compound	symmetry	functional	energy of formation [eV/atom]
triclinic PNTe	P1	r²SCAN+rVV10	-0.15